First-principles data

LAK on r²SCAN geometries predicts that a Zn atom (neighbours O at 1.94, 1.98, 2.13 and 2.14 Å; nearest metal Zn at 2.65 Å; 5.09 Å from the defect) at an O vacancy holding one H (charge 0; as H on metal; the missing O was bonded to 2 Ga and 1 Zn; nearest metals Ga at 1.9 Å, Ga at 2.0 Å, Zn at 3.4 Å, Ga at 3.7 Å and Ga at 3.7 Å) in amorphous Ga-Zn oxide (Ga:Zn = 1:1) (remark: not checked against measurements; a learned potential made the glass; the isotropic part lacks core polarization; this form is never the stable one in HSE06) has a ⁶⁷Zn isotropic hyperfine parameter A_iso of 97.0 MHz, a smallest-magnitude principal value of the ⁶⁷Zn hyperfine tensor of 89.0 MHz, a principal ⁶⁷Zn HFCC (middle in magnitude) of 91.0 MHz and a ⁶⁷Zn hyperfine tensor eigenvalue of greatest magnitude of 111 MHz.
PBEsol on HSE06 geometries gives a defect pair of an Al vacancy and a Hf-on-Al substitution in α-alumina (charge 0, spin 1, about C1 symmetry, nucleus: Al with 6 O at 1.83 to 1.96 Å, 1.88 Å from the atom with the most spin) (remark: the isotropic part lacks core polarization) an isotropic hyperfine parameter a for ²⁷Al of -8.38 MHz and a ²⁷Al anisotropic hyperfine constant b (A∥ = a + 2b) of 0.53 MHz.
r²SCAN+rVV10//rev-vdW-DF2 gives the reaction MoBr4* + SiCl3* → MoBr3* + SiBrCl3* on Si-terminated hexagonal MoSi2(10-11) (remark: this method puts whole depositions too far uphill; the surface itself rearranges) an energy change of the surface reaction, each species adsorbed on its own of 0.41 eV.
HISS predicts that Cr on Al's site in wurtzite AlN (P63mc) (net spin 3 μB at charge 0 and 4 μB at charge -1) (remark: such values missed their lab check) has a full width at half maximum of the emission band at 0 K for electron capture at charge 0 of 0.64 eV and a luminescence band width at 0 K for capture of a hole by the defect with charge -1 of 0.63 eV.
r²SCAN with half a core hole predicts that an O atom (neighbours Ga at 1.87 Å (which has 4 O), Ga at 1.88 Å (4 O), In at 2.15 Å (5 O); 1.97 Å from the defect) at an O vacancy (charge 0; the missing O was bonded to 3 In and 1 Ga; nearest metals In at 1.7 Å, In at 2.0 Å, Ga at 2.2 Å, In at 2.7 Å and Ga at 3.3 Å) in indium gallium oxide (amorphous, 2 In per 1 Ga) (broadened by 1 eV, energy scale aligned to the experimental peak of ZnO) (remark: not checked against measurements; a learned potential made the glass; includes a lasting rearrangement of the glass) has a X-ray absorption cross-section σ at O K-edge peak 1 of 4 of 1.35 Mb, a σ_abs at O K-edge peak 2 of 4 of 1.33 Mb, a photoabsorption cross-section σ at the 3rd of 4 O K-edge peaks of 0.74 Mb and an O K-edge absorption cross section at the 4th of 4 peaks of 0.79 Mb.
PBEsol on r²SCAN+rVV10 geometries predicts that a (0001) slab of GaN in the wurtzite structure between the VO2 faces of shorted SrVO3(001) electrodes (8 cation monolayers, cubic SrVO3 perovskite epitaxially strained to the film, atomically sharp interfaces, single domain) (remark: not checked against measurements; an electrode reconstructed; sensitive to spin; a band edge is near the Fermi level in r2SCAN+rVV10, so carriers may spill into the film) has an Ez in the film (+z along the out-of-plane polarization) of -8.1 MV/cm.
DFT-HSE06 gives a defect pair of a Be-on-Si substitution and an Al-on-Si substitution in 4H-silicon carbide (4H polytype, charge -1, spin 1, on the hexagonal site of Si and the hexagonal site of Si, about C1 symmetry, nucleus: C with 3 Si at 1.86 to 1.88 Å and 1 Be at 1.90 Å, 3.2 Å from the atom with the most spin) (remark: the ground state is unsure) a ¹³C isotropic hyperfine parameter a_iso of 26.3 MHz, a ¹³C anisotropic hyperfine parameter b (A∥ = a + 2b) of 11.2 MHz, a local spin population from Voronoi analysis of 0.247 electrons, a net s-electron spin within the atom's projector augmented-wave sphere of 0.012 electrons and a spin-up minus spin-down p occupation in the atom's PAW sphere of 0.143 electrons.
rev-vdW-DF2 predicts that the band of the Ru-C stretch of CH bonded to two C and Ru (one mode per cell) at the reacting site after the step RuCp2 → C10H9Ru* + H* (RuCp2 dissociates at a C-H bond of a ring) on bare Ru(0001) (1.0 nm² cell) (remark: such values missed their lab check in r2SCAN+rVV10; the product may have lower forms) has a harmonic frequency of 369 cm-1.
DFT-r2SCAN gives CdTe (F-43m) with I on 6.25% of the Te sites (9.0×10²⁰ cm⁻³) (periodic array of neutral dopants, at the undoped r2SCAN+rVV10 lattice, no spin-orbit coupling) (remark: the same calculation in HSE06 missed its lab check) a calculated host band gap change from the same number of free electrons alone (jellium countercharge, no dopant atoms) of -0.020 eV.
DFT-HSE06 predicts that a Si atom (bonded to 1 O at 1.66 Å and 2 Si at 2.31 to 2.32 Å; 0.0 Å from the defect's centre; 0.6 Å into the Si from the Si/SiO2 interface at the channel's upper face) at a Si dangling bond (backed by two Si and one O) (charge 0; spin moment 1 μB; 0.6 Å into the Si from the Si/SiO2 interface at the channel's upper face) in a stack of HfO2/SiO2 on Si(001) (remark: one small model of the interface) has a q_IAO(Si) in the ground state of 0.52 e.
DFT-HSE06 predicts that an Au-on-In substitution in bixbyite indium oxide (Ia-3) (charge +1, spin 1/2, on the In site with 6 O at a mean 2.18 Å, about Ci symmetry, nucleus: O with 3 In at 2.13 to 2.20 Å and 1 Au at 2.27 Å, 2.27 Å from the atom with the most spin, mean of 2 alike) (remark: this charge is never the stable one) has an a_iso(¹⁷O) of -81.7 MHz, an anisotropic part b of the ¹⁷O hyperfine interaction (A∥ = a_iso + 2b) of -39.5 MHz, a ¹⁷O NQCC of -3.34 MHz, an asymmetry of the EFG tensor of 0.58, a local spin population from Voronoi analysis of 0.244 electrons and a net s-electron spin within the atom's projector augmented-wave sphere of 0.011 electrons.
HSE06 on r²SCAN geometries gives AlAs (F-43m) with S on 3.12% of the As sites (6.8×10²⁰ cm⁻³) (periodic array of neutral dopants, at the undoped r2SCAN lattice, no spin-orbit coupling) (remark: not checked against measurements) a v_doped/v_undoped (band velocity at the Fermi surface, supercell folding corrected) of 1, a spectral weight of the unfolded band at the Fermi surface of 92 %, a site-projected band weight on S (Fermi surface) of 3.9 % and a projected weight of the undoped band on the atom to be replaced, at the Fermi surface of 1.3 %.
DFT-PBEsol gives aluminum substituted for tungsten at the (112)[1-10] symmetrical tilt grain boundary in C11b-structured WSi2 (1 solute atom per 0.82 nm²) (remark: not checked against measurements) an impurity segregation energy at the most favourable site with respect to a substitutional lattice site in bulk WSi2 (negative = exothermic) of -1.33 eV.
DFT-r2SCAN predicts that an O atom (bonded to 1 In and 2 Ga; 3.43 Å from the defect) at two interstitial H from a split H2 (charge 0; as one H on metal and a hydroxyl; the metals nearest to either H are Zn at 1.9 Å, In at 1.9 Å, Ga at 2.4 Å, In at 2.5 Å and Zn at 3.2 Å) in low-density a-InGaZnO4 (ρ = 4.75 g/cm³) (remark: such values missed their lab check; a learned potential made the glass) has a ¹⁷O quadrupolar coupling constant C_Q of 5.60 MHz and an asymmetry ηQ of the quadrupole coupling tensor of 0.29.
DFT-PBEsol predicts that monolayer AlInS3 in the α-In2Se3 structure with atomic sequence S–Al–S–In–S from bottom to top (polar AbBaC arrangement at its own equilibrium lattice, where the polar form has its tetrahedrally coordinated metal below) (remark: not checked against measurements) has a ΔE relative to the polar phase of -5.74 meV per 5-atom cell.
r²SCAN with a full core hole gives an O atom (neighbours Zn at 1.92 Å (which has 4 O), Ga at 1.92 Å (4 O), Ga at 1.97 Å (5 O), In at 2.28 Å (6 O)) in non-crystalline In–Ga–Zn oxide with [In]:[Ga]:[Zn] = 2:3:1 (defect-free quenched configuration #6, spectral broadening 1 eV, measured ZnO peak used as the energy calibration standard) (remark: not checked against measurements; a learned potential made the glass) a X-ray absorption cross-section σ at O K-edge peak 1 of 2 of 1.51 Mb and a σ_abs at O K-edge peak 2 of 2 of 0.60 Mb.
r²SCAN+rVV10 predicts that a shorted capacitor of polar (Pca21) Hf0.5Zr0.5O2 (001) between RuAl(110) electrodes (8 cation planes thick, ordered alloy, CsCl-type RuAl strained to fit the film, abrupt single-domain model, polarization counted from cubic fluorite, with 1/2 O removed and 1/2 F added for each outermost cation at its top interface, polarized away from the top interface, planes counted from the interface that the polarization points away from) (remark: not checked against measurements) has an average cation Bader charge in cation layer 1 of 2.49 e, an average cation Bader charge in cation layer 2 of 2.67 e, an average cation Bader charge in cation layer 3 of 2.67 e, an average cation Bader charge in cation layer 4 of 2.67 e, an average cation Bader charge in cation layer 5 of 2.67 e and an average cation Bader charge in cation layer 6 of 2.67 e.
LAK on r²SCAN geometries gives an O atom (bonded to 3 Ga; 3.39 Å from the defect) at an O vacancy with one H 2.3 Å away (charge -1; as H on metal; the missing O was bonded to 3 Ga; the metals nearest to the vacant site are Ga at 1.0 Å, Ga at 1.7 Å, Ga at 3.0 Å, Ga at 3.5 Å and Ga at 3.6 Å) in amorphous Ga2O3 (remark: such values missed their lab check; a learned potential made the glass; metals trap two of the electrons; includes a lasting rearrangement of the glass; the sign means little, as η is near 1) a ¹⁷O quadrupolar coupling constant C_Q of 5.63 MHz.
DFT-HSE06 gives a defect pair of a Ga vacancy and a C-on-As substitution in gallium arsenide (spin-polarized, total moment 2 μB at charge state -2 and 1 μB at charge state -3) (remark: the pair isn't bound at some charges) a total mass-weighted distortion ΔQ (-2/-3) of 3.18 amu^½ Å and a maximum atomic displacement between charge states -2 and -3 of 0.21 angstrom.
PBE0-D3(BJ) on r²SCAN+rVV10 geometries predicts that the reaction Ta-N + NH3 → Ta-NH2 + H-N of one molecule with one Ta-N bond in Ta3N5 with an amorphous structure (at one representative 2.06 Å Ta–N bond, attacked Ta coordinated by 5 N, leaving N by 4 Ta at 100°, 112° and 134° to that bond) (remark: a learned potential made the glass; the attacked bond doesn't fully break) has a calculated Eg(Γ) at the transition state of 3.04 eV and a calculated HOMO–LUMO gap of the product cell at Γ of 2.99 eV.
PBEsol on HSE06 geometries gives a Rh-on-Sn substitution in tetragonal rutile tin dioxide (charge +1, spin 1, about D2h symmetry, nucleus: O with 1 Rh at 1.95 Å and 2 Sn at 2.14 Å, 1.95 Å from the atom with the most spin, mean of 2 alike) an a_iso(¹⁷O) of -2.30 MHz, an anisotropic part b of the ¹⁷O hyperfine interaction (A∥ = a_iso + 2b) of -9.32 MHz and a local spin population from Voronoi analysis of 0.159 electrons.
transition-state theory on RPBE with PBEsol's prefactor gives a Pd monomer at a close-packed step on Ta(110) (remark: the same calculation in r2SCAN+rVV10 missed its lab check on barriers) a terrace diffusion hop rate per path at 25 °C of 5300 s⁻¹, a terrace diffusion hop rate per path at 100 °C of 270000 s⁻¹, a terrace diffusion hop rate per path at 250 °C of 2.3e+07 s⁻¹ and a terrace diffusion hop rate per path at 400 °C of 2.7e+08 s⁻¹.
DFT-r2SCAN gives a Nb-on-Zr substitution in zircon (ZrSiO4) (remark: the spin is unsure) a no. of unpaired e⁻ (charge +1) of 0.0 and a no. of unpaired e⁻ (charge 0) of 1.
DFT-r2SCAN predicts that a-SiO2 of ordinary density, built by bond switching, containing one interstitial Ni atom (total cell charge +1, mean over cells of the lowest-energy site) (remark: this method missed its lab check; the glass is a bond-switching model) has a nearest-neighbour distance from Ni of 2.01 angstrom.
DFT-HSE06 predicts that an O vacancy near the (1-100)-oriented 4H-SiC/SiO2 interface (distance to interface 1 = 5.5 Å, in a-SiO2, Si coordination number 2) (remark: one site in one model; a metastable level; this method missed its lab check; includes rebonding) has an E_opt(+1 → 0) above EV of 4H-SiC of 3.36 eV, a reorganisation energy released in charge state 0 after vertical charge transition from +1 of 3.12 eV and a mass-weighted distortion ΔQ (+1/0) of 7.7 amu^½ Å.
r²SCAN on HSE06 geometries predicts that a defect pair of a Si-on-Hf substitution and a La-on-Hf substitution in HZO (Pc) (polar orthorhombic phase, Hf and Zr in alternate (001) planes, charge 0, spin 1/2, about C1 symmetry, nucleus: O with 2 Hf at 2.07 to 2.12 Å and 1 Zr at 2.14 Å, 2.55 Å from the atom with the most spin) (remark: a lower, rearranged state exists; in a test radical the isotropic part was over 25% off the all-electron value) has an a_iso(¹⁷O) of -13.0 MHz and an anisotropic part b of the ¹⁷O hyperfine interaction (A∥ = a_iso + 2b) of -11.3 MHz.
G0W0@ωB97X-D3(BJ)//ωB97X-D3(BJ) gives gaseous SiEt2Cl (name: chlorodiethylsilicon) (remark: not checked against measurements) a binding energy of occupied level 1, counted from the highest, with levels of like energy grouped of 8.0 eV, a binding energy of occupied level 2, counted from the highest, with levels of like energy grouped of 10.5 eV, a binding energy of occupied level 3, counted from the highest, with levels of like energy grouped of 11.8 eV, a binding energy of occupied level 4, counted from the highest, with levels of like energy grouped of 12.0 eV, a binding energy of occupied level 5, counted from the highest, with levels of like energy grouped of 12.2 eV and a binding energy of occupied level 6, counted from the highest, with levels of like energy grouped of 12.9 eV.
HSE06 ΔSCF on r²SCAN geometries predicts that an O atom (neighbours Zn at 1.94 Å (which has 5 O), Zn at 1.94 Å (4 O), In at 2.15 Å (6 O), In at 2.28 Å (5 O)) in amorphous In-Ga-Zn oxide (In:Ga:Zn = 2:1:3) (defect-free, quenched sample 4) (remark: not checked against measurements; a learned potential made the glass) has an O 1s core-level binding energy shift relative to the O average in the defect-free film of -0.01 eV.
HISS predicts that interstitial H near the interface of amorphous HfO2 on amorphous Al2O3 (1.1 Å into the amorphous Al2O3 from interface 1, bonded to 1 O at charge +1, bonded to 1 Al + 1 Hf at charge -1) (remark: one site in one model; a metastable level in HSE06; the same calculation in HSE06 missed its lab check) has an Et − Ev (0/-1), a-HfO2 of 2.65 eV.
RPBE//rev-vdW-DF2 predicts that adsorbed SiClF on the silicon-terminated (210) surface of HfSi (indexed with b < c < a) (remark: the same calculation in rev-vdW-DF2 missed its lab check) has a ΔE_form (ref. HF(g), SiH4(g), HCl(g), H2(g)) of -2.10 eV.
rev-vdW-DF2 gives an ordered monolayer of the silanetriol C4H12O3Si (O-H* + R-Si(OH)3 → O-Si(OH)2R* + H2O, R = butyl) on monoclinic HfO2(001) hydroxylated to 7.6 bridging OH nm⁻² (molecules packed at 3.79 per nm², 1 to a cell) (remark: this kind of calculation missed its lab check; such changes were mostly too negative; the silanes aren't cross-linked) a change in work function after coating, taken as the vacuum-level step with band bending neglected of -0.62 eV.
HSE06 on r²SCAN geometries predicts that a Zn atom (bonded to 5 O; to 6 O without the defect; 3.41 Å from the defect) at interstitial H (charge -1; as a hydroxyl; nearest metals Zn at 2.2 Å, Zn at 2.4 Å, Zn at 2.5 Å, Zn at 2.5 Å and Zn at 2.6 Å) in indium zinc oxide (amorphous, 1 In per 2 Zn) (remark: such values missed their lab check; a learned potential made the glass; it may ionize in a larger cell; metals trap two of the electrons, and in HSE06 such forms are almost never as stable as charge +1; includes a lasting rearrangement of the glass) has a QCC C_Q for Zn-67 of 18.5 MHz.